Simulation summary

## InP (F-43m), interstitial F at the P core of the 30° Shockley partial, Burgers vector 1/6⟨112⟩, line along ⟨110⟩, glide plane (111), core structure: glide set, with its core atoms paired along the line, one defect per 16.7 Å of line
HSE06 on r2SCAN geometries results
remark: not checked against measurements
thermodynamically stable defect charge state at the core, midgap Fermi level: -1 e
lowest-formation-energy charge state in the bulk crystal, EF at midgap: -1 e
Fermi level above the bulk VBM at which the defect in the bulk changes between charge states +1 and -1: 0.38 eV

## an extra Ir atom in amorphous GeO2, Fermi level at mid-gap
PBEsol on r2SCAN geometries results
remark: not checked against measurements; a learned potential made the glass
energetically favored charge state: 1 e

## an extra Pt atom in amorphous InGaZnO4, Fermi level at mid-gap
r2SCAN+rVV10 on r2SCAN geometries results
remark: not checked against measurements; a learned potential made the glass
energetically favored charge state: 2 e

## added La atom in a-Zr₂Al₂O₇, EF at midgap
r2SCAN+rVV10 on r2SCAN geometries results
remark: not checked against measurements; a learned potential made the glass
energetically favored charge state: 3 e

## an extra Ta atom in hydrogenated amorphous silicon nitride (SiN:H) with 20% H, Fermi level at mid-gap
DD-PBE0 on r2SCAN geometries results
remark: not checked against measurements; the glass is a bond-switching model
energetically favored charge state: 1 e

## added Ni atom in a-ZrSiO₄, EF at midgap
DD-PBE0 on r2SCAN geometries results
remark: not checked against measurements; a learned potential made the glass
energetically favored charge state: 2 e

## excess Ba atom dissolved in porous OSG (SiCOH) at two methyl groups per three Si, EF at midgap
r2SCAN+rVV10 on r2SCAN geometries results
remark: not checked against measurements; the glass is a bond-switching model
energetically favored charge state: 2 e

## Si (Fd3̄m), O replacing Si at a full screw dislocation, Burgers vector 1/2⟨110⟩, line along ⟨110⟩, core structure: glide set, reconstructed with a double period, one defect per 15.4 Å of line
HSE06 on r2SCAN geometries results
remark: not checked against measurements
thermodynamically stable defect charge state at the core, midgap Fermi level: 0.00 e
lowest-formation-energy charge state in the bulk crystal, EF at midgap: 0.00 e
Fermi level above the bulk VBM at which the defect in the bulk changes between charge states 0 and -1: 0.81 eV

## added Pt atom in a-SiCN:H (H content 39 at.%), EF at midgap
r2SCAN+rVV10 on r2SCAN geometries results
remark: not checked against measurements; the glass is a bond-switching model
energetically favored charge state: 0.00 e

## an extra Ag atom in amorphous La2Si2O7, Fermi level at mid-gap
PBEsol on r2SCAN geometries results
remark: not checked against measurements; a learned potential made the glass
energetically favored charge state: 1 e

## added Ir atom in a-SnO₂, EF at midgap
r2SCAN+rVV10 on r2SCAN geometries results
remark: not checked against measurements; a learned potential made the glass; no lower charge was tried; the cell was lower at charge 0, +1, +2 and +3, which isn't counted; charge or spin leaves the guest in some cells
energetically favored charge state: -1 e

## added Li atom in a-GeSe, EF at midgap
DD-PBE0 on r2SCAN geometries results
remark: not checked against measurements; a learned potential made the glass
energetically favored charge state: 1 e

## Y_i in a-SiOCN:H (11% H), EF at midgap
HSE06 on r2SCAN geometries results
remark: not checked against measurements; the glass is a bond-switching model
energetically favored charge state: 1 e

## added Y atom in a-HfO₂, EF at midgap
r2SCAN+rVV10 on r2SCAN geometries results
remark: not checked against measurements; a learned potential made the glass
energetically favored charge state: 3 e

## extra Rh atom in amorphous sp²-bonded BN, EF at midgap
r2SCAN+rVV10 on r2SCAN geometries results
remark: not checked against measurements; the glass is a bond-switching model; no lower charge was tried; the guest binds to a flaw of the glass in some cells
energetically favored charge state: 0.00 e

## added Zn atom in a-Si₂N₂O, EF at midgap
DD-PBE0 on r2SCAN geometries results
remark: not checked against measurements; a learned potential made the glass; no lower charge was tried; the guest binds to a flaw of the glass in some cells
energetically favored charge state: 0.00 e